When monoclinic InSe is calculated with r²SCAN+rVV10, the electron density-of-states effective mass is 0.53 m₀, the lightest principal electron mass is 0.14 m₀, the m*$_e$ along the heaviest axis is 0.60 m₀, the energy separation to the next conduction band at the CBM is 1.84 eV, the DOS effective mass m$_d$* for holes is 0.67 m₀ and the lowest hole effective mass in any crystal direction is 0.18 m₀. Experiment gives InSe (hexagonal) a hole mass of 0.5 m_e (in the basal plane). Experiment gives InSe (phase not stated) an electron mass of 0.143 m_e.

We ran DFT (r2SCAN) on BaSr$_3$Cu$_8$O$_{16}$ (Pmmm, #47) and found that its atomic volume is 14.3 Å3/atom.